DFT results

When CaFe2TiO6 in R3 is calculated with TPSS, the net moment is 0.00 μB/atom.
We ran DFT-PBE on Rb2Sn2O5 in P4/mmm and found that its lowest optical phonon at the zone centre (negative if imaginary) is 68.40 cm⁻¹.
We ran MACE-MPA-0 (machine-learned potential) on YScInN3 in I4mm and found that its energy of formation is -1.09 eV/atom.
When Ru2Co2Cu3Al7 in P4mm (+2.4% equibiaxial strain in (001)) is calculated with DFT-PBE, the strain normal to the (001) plane is -3.042 %.
When TiTaNb4N6 in P3m1 (+6.75% [0001]/[1-100] shear strain) is calculated with PET-OMat-S (machine-learned potential), the energy relative to the unstrained cell is 28.57 meV/atom and the shear stress is 12.59 GPa.
We ran DFT-PBE on Sr2PdO3 in Immm (+2.4% equibiaxial strain in (001)) (remark: without LO-TO splitting) and found that its top optical phonon is 533 cm-1.
We ran DFT-PBE on Li2NbTaO6 in R3 and found that its volume is 11.5 Å³/atom.
When BaCaZr2O6 in Pm is calculated with DFT-PBE (remark: doubtful: it includes the strain energy of another functional's geometry), the energy of formation is -3.22 eV/atom.